Computed values

Crystal & Symmetry & System & Method & Result \\
\hline
B$_2$NP & Amm2 & - & DFT (LDA) & directionally averaged hole effective mass (harmonic mean) 0.479 mₑ \\
W$_3$GaC & Pm$\bar{3}$m & - & SevenNet-l3i5 (machine-learned potential) & cell volume per atom 14.4 Å³/atom \\
PbTiO3 & Pm-3m & on the lattice of PbHfO3 & B3LYP & calculated E$_g$^dir 3.175 eV \\
B2 YRh & - & uniaxial [001] strain of -0.75% & DFT-PBEsol & lowest ω$_{opt}$(Γ) (< 0 if imaginary) 145.3 cm⁻¹ \\
half-Heusler LiAuSb & - & +3% uniaxial deformation along [110], cell otherwise fixed & DFT (LDA) & calculated E$_{gap}$ 0.00 eV \\
Pb2CuIn & P4/mmm & - & MACE-MPA-0 (machine-learned potential) & Hill-averaged shear modulus G$_H$ 6.36 GPa; Young's modulus (Voigt–Reuss–Hill average) 18.18 GPa; elastic tensor component C$_{11}$ 48.04 GPa; elastic tensor component C$_{12}$ 40.00 GPa; elastic tensor component C$_{13}$ 40.23 GPa; elastic tensor component C$_{33}$ 50.71 GPa \\
Li2TaNbO6 & R-3 & +2% uniaxial strain along [1-100] & HSE06@PBE & calculated E$_{gap}$ 4.78 eV \\
VTaCSi & R3m & +2% uniaxial deformation along [0001], cell otherwise fixed & DFT (LDA) & density of states within about 0.2 eV of the Fermi energy 0.882 states/eV per atom; ⟨v$_F$⟩ 3.501 10⁵ m/s; elastic strain energy 4.353 meV atom⁻¹; axial stress under uniaxial loading (tensile positive) 5.790 GPa \\
Rb2CoAs2O7 & P-421m & - & PBE+U & maximum local spin moment 2.710 μB \\
Au$_2$Ge & P6$_3$/mmc & - & PET-OMat-S (machine-learned potential) & cell volume per atom 18.5 Å³/atom \\
SnSi$_5$ & P3m1 & - & DFT-PBE & B$_0$ 74 GPa \\
Mn3Zn2Tl & P4/mmm & - & revPBE & density of states within about 0.2 eV of the Fermi energy 0.672 states/eV per atom; electron spin polarization in an energy window around E$_F$ -43.08 %; maximum local spin moment 3.523 μB \\